## ordered Sn₀.₀₆₂₅Ge₀.₇₅Si₀.₁₈₇₅ in P3m1, #156, neutral Si vacancy defect (VSi) (site 3 of 3), 64-atom cell, from the pure elements
DFT (LDA) results
remark: doubtful
E_form: 2.05 eV

## LiBa4Ta3O12 in Im-3m, neutral Ba vacancy, 40-atom cell, from the pure elements
DFT-r2SCAN results
E_form: 9.68 eV